Computed values

Within DFT (r2SCAN), decohesion at a (100) layer of interstitial hydrogen atoms in Mo (space group Im-3m) (hydrogen sheet concentration 10.07/nm², equivalent to 1 in each primitive planar cell, neutral supercell, split at an interlayer distance of 1.58 Å) (remark: may depend on the slab's thickness; r2SCAN probably overstates the clean faces' magnetism) is found to have a change in relaxed work of separation per H atom (bulk-to-surface segregation energy, negative if embrittling) of -1.24 eV and a relative change in relaxed work of separation with respect to the pure crystal of -28.6 %.
Within r²SCAN+rVV10 on r²SCAN geometries, cleavage through a sheet of interstitial H in the (111) plane of Si (space group Fd-3m) (15.61 H per nm² or 2 per primitive cell of the plane, neutral cell, cut between atomic planes 2.36 Å apart) (remark: not checked against measurements; the guests by themselves already part the crystal) is found to have a change in relaxed work of separation per H atom (bulk-to-surface segregation energy, negative if embrittling) of -1.32 eV, a relative change in relaxed work of separation with respect to the pure crystal of -97.4 % and a relaxed work of separation W_sep (both surfaces combined) of 0.090 J m-2.